wurtzite zinc oxide, substitutional C on the O site, charge -1, spin 1/2, about C1 symmetry, nucleus: Zn with 1 C at 1.96 Å and 3 O at 1.98 to 2.03 Å, 1.96 Å from the atom with the most spin by DD-PBE0 on HSE06 geometries (remark: the isotropic part lacks core polarization) => ⁶⁷Zn isotropic hyperfine interaction A_iso 72.7 MHz, Zn-67 anisotropic HFCC A_dip (A∥ = A_iso + 2A_dip) 7.59 MHz